First-principles data

formula	symmetry	method	remark	formation energy [eV per atom]
rhombohedral As4S3	R-3m	LDA	doubtful: it includes the strain energy of another functional's geometry	-0.23
Ta4NbC4	I4/m	r2SCAN	-	-0.74
monoclinic AgTi4Hf2Sb	Pm	PET-OMat-S (machine-learned potential)	-	-0.15
monoclinic Ag2CaSrO4	C2/m	PBEsol+D3(BJ)	doubtful: it includes the strain energy of another functional's geometry	-1.76
monoclinic TaLuS4	P2/m	BEEF-vdW	-	-1.39
betaII-MnLi2SiO4	-	PBE+U	-	-2.70
tetragonal AgAu5Sb	P4/mmm	rSCAN	doubtful: it includes the strain energy of another functional's geometry	0.03
trigonal Pt2ZrSe3Te3	P3m1	rev-vdW-DF2	doubtful: it includes the strain energy of another functional's geometry	-0.52
orthorhombic Al5Fe6Ge	Cmmm	PBEsol	-	-0.36
5H-VBaO3	-	HSE06	doubtful: it includes the strain energy of another functional's geometry	-2.72
monoclinic BiCdIn3	P21/m	MACE-MPA-0 (machine-learned potential)	doubtful	0.02
rhombohedral SmOF	-	PBEsol	-	-3.59
tetragonal Sn2Ni2PdRh	P4mm	PBEsol	-	-0.31
orthorhombic NbGaO4	Cmmm	LDA	-	-2.68
rhombohedral Al3Ga3TlSb7	R3m	HSE06	doubtful: it includes the strain energy of another functional's geometry	-0.20
tetragonal AlAg2MgBa	I-4m2	HSE06	doubtful: it includes the strain energy of another functional's geometry	-0.20
rhombohedral ZnPd2RuSc4	R-3m	mBEEF	-	-0.79
rhombohedral Ga2B3NP4	R3m	HSE06	doubtful: it includes the strain energy of another functional's geometry	0.05
monoclinic Zn2Ge2Sb3P	C2	HSE06	doubtful: it includes the strain energy of another functional's geometry	-0.09
monoclinic Cu3Ag7	C2/m	PET-OMat-S (machine-learned potential)	-	0.05
orthorhombic AlCsTe2	Immm	PBEsol	-	-0.78
Mg4SSe2Te	C2	SevenNet-l3i5 (machine-learned potential)	-	-1.18
orthorhombic PbSe2	Pnma	LDA	doubtful: it includes the strain energy of another functional's geometry	-0.19
Sr2ZrTaO6	Fm-3m	SevenNet-l3i5 (machine-learned potential)	-	-3.03